First-principles data

formula, space group, system, observed, method, result
Cs₂TlAlCl₆, "Fm-3m, #225", -, -, revM06, volume 31.2 Å³/atom
C₇H₉NO₆S, "P-1, #2", at 1 GPa, -, LC-ωPBE, theoretical smallest direct gap 9.377 eV
Ba₆Mn₂N₆O, "R-3, #148", -, -, DFT (r2SCAN), volume 20.9 Å³/atom
γ-titanium monoaluminide, "P4/mmm, #123", -, -, DFT-PBEsol, lowest optical phonon at the zone centre (negative if imaginary) 271.8 cm⁻¹
La₃RhIn₃Sn₂, "P-62m, #189", -, -, DFT (r2SCAN), volume 26.9 Å³/atom
Pt₃ZnSb₂, "Cmcm, #63", -, -, DFT (r2SCAN), formation energy -0.46 eV/atom
YLuAu6, Pmm2, "+1.5% uniaxial strain along [001], other dimensions held", -, hybrid DFT (HSE06), "density of states within about 0.2 eV of the Fermi level 0.296 states/eV per atom; energy relative to the unstrained cell 2.550 meV/atom; uniaxial stress, positive in tension 2.671 GPa"
Mg2SnS4, Cmc21, -, "Mg2SnS4 (orthorhombic, Pnma): band gap 2.05 eV (approximate)", evGW0@PBEsol, theoretical smallest direct gap 2.267 eV